DFT results

According to HSE06 on r2SCAN geometries, a Zn atom (neighbours O at 1.95, 2.07, 2.09 and 2.11 Å; nearest metal Zn at 2.75 Å; 2.35 Å from the defect) at an O vacancy (charge +1; the missing O was bonded to 2 In, 1 Ga and 1 Zn; nearest metals In at 1.9 Å, Zn at 2.3 Å, In at 2.8 Å, Ga at 3.3 Å and Ga at 3.4 Å) in non-crystalline InGaZnO4 formed by cooling at 270 kelvin per picosecond (remark: a learned potential made the glass; it may ionize in a larger cell; this form is never the stable one in HSE06) has a net s spin on the atom (in its PAW sphere) of 0.010 electrons, a net p spin on the atom (in its PAW sphere) of 0.009 electrons and a net d spin on the atom (in its PAW sphere) of 0.005 electrons.